gas-phase dissociation SbMe⁻ → Sb + CH3⁻ by ωB97M-V//ωB97X-D3(BJ) (remark: not checked against measurements) => dissociation energy D_0 3.07 eV
2H-WS2 (P63/mmc), Ga on W's site by G₀W₀@r2SCAN + r2SCAN+rVV10 relaxation energies (remark: a lower state may be missing; not converged with the cell's size; not checked against measurements) => transition level ε(−/2−) measured from the VBM 0.92 eV
amorphous In-Zn mixed oxide with a molar In-to-Zn ratio of 1:5, Zn atom (bonded to 4 O; 2.89 Å from the defect) at interstitial H (charge +1; as a hydroxyl; nearest metals Zn at 2.3 Å, Zn at 2.4 Å, Zn at 2.4 Å, Zn at 2.5 Å and Zn at 2.9 Å) by DFT-r2SCAN (remark: not checked against measurements; a learned potential made the glass; includes a lasting rearrangement of the glass; without the cell's charged background, about 0.2 eV higher per unit of positive charge; with the core hole its sign may differ) => initial-state Zn 1s core-level binding energy shift relative to the Zn average in the defect-free film 0.20 eV, defect-induced initial-state shift in the Zn 1s binding energy of the same atom -0.21 eV
TaSi2 (P6222), randomly placed Si atoms on Ta sites, 12.2 per 100 lattice sites, or 37% of the Ta sites, atoms at rest, averaged over directions by PBEsol + Kubo-Greenwood (remark: not checked against measurements; the lattice partly rebuilt itself on relaxing) => ρ_res 163 μΩ·cm, ratio of residual resistivity ρ_0 to defect content 13 μΩ cm per % of sites
VNbP (Pnma, no. 62), crystal structure from r2SCAN, cell edges b, a, c in order of increasing length by DFT-r2SCAN => average Fermi velocity 4.11 ×10⁵ m/s
diamond cubic Si (Fd3̄m, no. 227), Re_{Si} defect, charge -1, defect conc. 1E20 cm-3, w/o free-carrier scattering by r2SCAN + T-matrix and Boltzmann transport (remark: this method missed its lab check on dopants that give free carriers) => mean defect scattering rate of 1 THz phonons 1.2 ns⁻¹, mean defect scattering rate of 1.5 THz phonons 10 ns⁻¹, mean defect scattering rate of 2 THz phonons 110 ns⁻¹, mean defect scattering rate of 3 THz phonons 150 ns⁻¹, mean defect scattering rate of 4 THz phonons 110 ns⁻¹, mean defect scattering rate of 6 THz phonons 91 ns⁻¹
a-InGaZnO₄ cooled at a rate of 3 × 10¹² K/s, O atom (bonded to 3 In and 1 Ga; 2.61 Å from the defect) at interstitial H (charge -1; as a hydroxyl; nearest metals In at 2.5 Å, Zn at 2.6 Å, In at 2.6 Å, Ga at 2.8 Å and Zn at 2.8 Å) by DFT-r2SCAN (remark: not checked against measurements; a learned potential made the glass; it may ionize in a larger cell; metals trap two of the electrons, and in HSE06 such forms are almost never as stable as charge +1; without the cell's charged background, about 0.2 eV higher per unit of positive charge; with the core hole its sign may differ) => initial-state O 1s core-level binding energy shift relative to the O average in the defect-free film -0.32 eV, defect-induced initial-state shift in the O 1s binding energy of the same atom -0.10 eV
free-standing (100) slab of polar orthorhombic (Pca21) ZrO₂ with 6 cation layers, c-axis polarization, 1 HF added to each side of the slab, in-plane cell area 26 Å² by r2SCAN+rVV10 (remark: not checked against measurements; sensitive to the arrangement of H) => absolute difference in E_vac between the top and bottom surfaces 0.00 eV, IE shift vs. bare film (from bulk E_v, avg. of both faces) 0.21 eV
initially bare Ru(0001), after adsorbing 4.0 H per nm², reaction H(g) → H(surface), 0.76 nm² cell by RPBE//r2SCAN+rVV10 (remark: r2SCAN+rVV10 missed its lab check) => coverage-averaged reaction energy, 0 → this coverage -2.75 eV
Cr–Kr pair (neutral atoms, isolated), lowest electronic state found, head-on collision, vs. center-of-mass energy by scalar-relativistic LDA (remark: not checked against measurements) => minimum approach distance at an energy of 1 eV 2.151 Å, minimum approach distance at an energy of 3 eV 1.899 Å, minimum approach distance at an energy of 10 eV 1.597 Å, minimum approach distance at an energy of 30 eV 1.329 Å, minimum approach distance at an energy of 100 eV 1.042 Å, minimum approach distance at an energy of 300 eV 0.803 Å
B–Ta pair (neutral atoms, isolated), lowest electronic state found, head-on collision, vs. center-of-mass energy by scalar-relativistic CCSD(T) (remark: not checked against measurements; lacks spin-orbit coupling, which matters here) => minimum approach distance at an energy of 30 eV 1.055 Å, minimum approach distance at an energy of 100 eV 0.819 Å, minimum approach distance at an energy of 300 eV 0.611 Å
ZrB₂ (P6/mmm, no. 191), AlB₂-type phase, under pure shear stress on (112̄2) along [112̄3̄] by DFT-PBEsol (remark: past the first instability in r2SCAN) => shear force per unit deformed area at 21% shear strain 35.2 GPa, shear force per unit deformed area at 24.5% shear strain 39.7 GPa, shear force per unit deformed area at 28% shear strain 43.3 GPa, shear force per unit deformed area at 31.5% shear strain 46.0 GPa, shear force per unit deformed area at 35% shear strain 47.0 GPa, shear force per unit deformed area at 36.8% shear strain 46.6 GPa
clean W(110), reaction Ru(tmm)(CO)3 → C7H5O3Ru* + H* (by C-H scission; Ru(tmm)(CO)3 = tricarbonyl(trimethylenemethane)ruthenium) at a full inhibitor layer of butylphosphonic acid (bound by BuPO3H2 → PC4H10O3* + ½ H2; 5.4 per nm²), less one molecule per cell,, supercell area of 1.48 nm² by r2SCAN+rVV10 (remark: an unconfirmed saddle; the reference layer relaxed to a lower form) => Bader charge of the reacting W atom at the transition state 0.45 e, Bader charge of the reacting C atom at the transition state -0.37 e, Bader charge of the reacting H atom at the transition state -0.24 e
rutile-type TiO₂–HfO₂ superlattice with (100) interfaces, 2 and 1 cation planes in turn, stress-free, space group Pnn2, the ideal rutile cell's axes, single domain at 0 K and fixed strain by r2SCAN+rVV10 with PBEsol's Born charges and ε∞ (remark: this method missed its lab check; the rutile cell can't hold a distortion that may lower it; the cell is polar, so this may be a frozen ferroelectric's response; undoped rutile TiO2 comes out much too soft) => out-of-plane ε_r between E = ±1 MV/cm 50.7, out-of-plane ΔP at E = 1 MV/cm 4.40 μC cm⁻², stored energy density U at 1 MV/cm along the stacking direction 2.18 J/cm³
the reaction HCN* → CH* + N* on Si-terminated PtSi(011) (axes b < a < c) by optB88-vdW//rev-vdW-DF2 (remark: the same calculation in rev-vdW-DF2 missed its lab check; the surface itself rearranges; a much lower path may exist) => intrinsic activation energy of the surface step, from the adsorbed reactant 1.91 eV, apparent activation barrier, referenced to the gas-phase reactant 0.76 eV
dissociative electron ionisation of an isolated CCl₂Br molecule giving neutral CCl₂, Br⁺ and 2 outgoing electrons by CCSD(T)//ωB97X-D3(BJ) (remark: not checked against measurements) => thermochemical threshold at 0 K 13.79 eV
Al2O3 on Al0.25Ga0.75N(0001), mean line of the regular N atoms inside the Al0.25Ga0.75N in a stack by PBEsol on HSE06 geometries (remark: one small model of the interface; the glass has partly ordered) => standard deviation of per-atom N 1s shifts in the initial-state approximation 0.15 eV
surface reaction SiHCl₃_ads → SiHCl₂_ads + Cl_ads on single-crystal Mo(321) by rev-vdW-DF2 (remark: this method missed its lab check; it probably has a faster way to split; the saddle is mainly another motion than the bond's breaking; further bonds break past the saddle) => intrinsic activation energy of the surface step, from the adsorbed reactant 0.21 eV, apparent activation barrier, referenced to the gas-phase reactant -0.67 eV
hydroxylated α-cristobalite SiO₂(101) with 4.9 single silanols per nm², reaction O-SiMe3* + H → O-SiMe2(CH2)* + H2 (hydrogen abstraction by a radical; following O-H* + SiMe3(NMe2) → O-SiMe3* + HNMe2; the grafted Si is bonded to one O of the surface), surface supercell of 1.63 nm² by RPBE//r2SCAN+rVV10 (remark: not checked against measurements) => energy barrier measured from the adsorbed state 0.25 eV, apparent activation energy (TS relative to the separated reactants) 0.29 eV, E_a,rev (from adsorbed products) 0.47 eV, ΔE‡_overall, largest rise from any state to a subsequent one, desorption step included 0.29 eV
bare RuAl(110), Cl atom (in Cl4Ta; bonded to Ta; one of 2 alike) of reacted TaCl5 (split into Cl4Ta (on Al and Ru) and Cl (on Al and Ru)), coverage 1.00 per nm² by RPBE ΔSCF on r2SCAN+rVV10 geometries (remark: not checked against measurements; other products may be lower) => shift in chlorine 2p3/2 binding energy, referred to the vacuum level by adding the adsorbate-free surface's work function, from the average for nonequivalent Ta-bonded Cl atoms in TaCl₅ vapor -2.63 eV
a-Si₂N₂O surface with 1.7 NH₂ nm⁻², 3.4 OH nm⁻² and 3.4 NH nm⁻², reaction O-H* + HfCp(NMe2)3 → O-Hf(C5H5)(NMe2)2* + HNMe2 (HfCp(NMe2)3 = (cyclopentadienyl)tris(dimethylamido)hafnium), at a gas pressure of 10 Pa, in a 1.18 nm² simulation cell by transition-state theory on optB88-vdW//r2SCAN+rVV10 (remark: r2SCAN+rVV10 missed its lab check on sticking probabilities; its edge-sharing tetrahedra may be unusually reactive; one patch of a glass that a learned potential made; the slab has a lower form) => Arrhenius activation energy at 250 °C, relative to the adsorbed state 0.04 eV, log10[k(250 °C)/s⁻¹] for the adsorbed precursor state reacting 12.2, base-10 logarithm of the reverse rate coefficient in s⁻¹ at 250 °C 7.3, log10 of the fraction of impinging molecules that react at 250 °C 0.0
Dy₂O₃ (Ia3̄, no. 206), Asᵢ defect by DD-RSH-CAM (remark: a lower state may be missing; the host's gap may be too wide; this method missed its lab check; 4f levels left out) => transition level ε(3+/+) measured from the VBM 3.96 eV, transition level ε(3+/+) measured down from the CBM 2.77 eV, transition level ε(+/−) measured from the VBM 4.42 eV, transition level ε(+/−) measured down from the CBM 2.32 eV, transition level ε(−/3−) measured from the VBM 4.98 eV, transition level ε(−/3−) measured down from the CBM 1.76 eV
Lu/Nb co-doped tetragonal ZrO₂ (P42/nmc) with 3.12% Lu and 3.12% Nb on the cation sites, zero stress, one Zr₃₀LuNbO₆₄ special quasirandom structure (SQS) by DFT-PBEsol (remark: not checked against measurements) => calculated E_gap (counting any defect levels) 3.3 eV
the gas-phase reaction YCp2(OEt) → YCp2 + OEt by a collision-limit estimate on CCSD(T)//PBE0-D3(BJ) (remark: not checked against measurements; the program warned about an electronic state) => upper-bound log10 k(p→∞) at 200 °C, with k in s⁻¹ -34.3, upper-bound log10 k(p→∞) at 300 °C, with k in s⁻¹ -24.9, upper-bound log10 k(p→∞) at 400 °C, with k in s⁻¹ -18.2
the gas-phase dissociation SiH2(tBu)⁻ → SiH2⁻ + tBu by ωB97M-V//ωB97X-D3(BJ) (remark: not checked against measurements) => dissociation energy D_0 2.64 eV
gas-phase reaction ZnF → Zn + F by a collision-limit estimate on ωB97M(2)//PBE0-D3(BJ) (remark: not checked against measurements) => upper-bound log10 k(p→∞) at 200 °C, with k in s⁻¹ -17.1, upper-bound log10 k(p→∞) at 300 °C, with k in s⁻¹ -11.6, upper-bound log10 k(p→∞) at 400 °C, with k in s⁻¹ -7.7
β-phase Si₃N₄(0001) with surface group densities of 6.0 nm⁻² (NH₂) and 6.0 nm⁻² (NH), reaction N-H* + RuCp2 → N-Ru(C5H5)* + CpH (first ligand exchange), surface supercell of 1.50 nm² by RPBE//r2SCAN+rVV10 (remark: r2SCAN+rVV10 missed its lab check on barriers) => energy barrier measured from the adsorbed state 3.31 eV, apparent activation energy (TS relative to the separated reactants) 3.53 eV, E_a,rev (from adsorbed products) 0.44 eV, ΔE‡_overall, largest rise from any state to a subsequent one, desorption step included 3.53 eV
the aqueous cleavage of the Ge-H bond of GeH(GeH3)2-H (a cluster model of germanium) by OH⁻, 6 further explicit waters, etchant at 1 mol/L, direct path with no adduct by ωB97M-V/C-PCM//B3LYP-D4 (remark: this method missed its lab check) => ΔG of the reactant complex vs. separated reactants (25 °C) 49.0 kJ mol⁻¹, ΔG(INT) relative to isolated reactants (bond cleaved, new group on central atom, T = 25 °C) 115.1 kJ mol⁻¹, Gibbs free energy change from the isolated reactants to the second transition state (hydrogen transfer) at 25 °C 117.1 kJ mol⁻¹, ΔG of the product complex vs. separated reactants (25 °C) 25.6 kJ mol⁻¹
Sc(MeCp) adsorbed on Al/Sc-terminated Al3Sc(111) by RPBE//rev-vdW-DF2 (remark: the same calculation in rev-vdW-DF2 missed its lab check) => reaction energy of formation from solid scandium, gaseous CH₄ and gaseous H₂ 5.36 eV
a Ge vacancy near the interface of pseudomorphic Si0.75Ge0.25 on Si(001), 0.7 Å into the Si0.75Ge0.25 from interface 1, at a site bonded to 4 Si, Fermi level at the VBM of Si0.75Ge0.25, against Ge by HISS (remark: one site in one model; a nearby site is lower; a lower state of another sort isn't counted; not checked against measurements) => ΔH_f (q = +2) 4.59 eV, ΔH_f (q = +1) 4.51 eV, ΔH_f (q = 0) 4.56 eV
gaseous SiF3(O2CH), name: trifluoro(formato)silane by ωB97X-D3(BJ) => energy of zero-point vibrations 0.933 eV, lowest harmonic vibrational wavenumber 76 cm-1, max. harmonic vib. freq. 3110 cm-1
molybdenum incorporated at one Si lattice site 4.4 Å beneath the Si-terminated (112) surface of MoSi₂ (tetragonal) by rev-vdW-DF2 => vertical offset of Mo above the highest atoms of the clean substrate -3.68 Å, deviation of the molybdenum atom from the regular lattice position 0.68 Å, distance from the Mo atom to its nearest Mo neighbor 2.48 Å, nearest-neighbor Mo–Si distance 2.63 Å, AIM atomic charge q_Mo 0.29 e, maximum host-atom displacement 0.53 Å